We ran r2SCAN on BaMn2SbAs [I4mm] (remark: not the ground state; doubtful: it relaxed to a cell whose proportions differ from the given one's by over 8%) and found that its electronic DOS in a window of about ±0.2 eV centered on the Fermi energy is 0.541 states/eV per atom, its spin polarisation in the vicinity of the Fermi level is -35.48 %, its polycrystalline shear modulus in the Voigt-Reuss-Hill approximation is 21.33 GPa, its polycrystalline Young's modulus (Hill) is 54.13 GPa, its elastic tensor component C11 is 81.29 GPa and its elastic tensor component C12 is 16.49 GPa.

We ran PBEsol on Al2ZnGeN4 [I-4] (remark: without LO-TO splitting) and found that its maximum zone-center phonon frequency (no LO-TO splitting) is 721 cm-1.

When Ba2YAg5S6 [C2/m] (-0.5% biaxial strain in the (010) plane) is calculated with r2SCAN, the lowest zone-center optical phonon frequency (negative if imaginary) is 31.90 cm-1, the direction-averaged optical dielectric constant is 6.475 and the mean long-wavelength refractive index is 2.545.

We ran HSE06 on CsKPdICl3 [Pm] and found that its mean nearest-neighbour distance of Cl is 2.330 angstrom and its mean nearest-neighbour distance of I is 2.589 angstrom.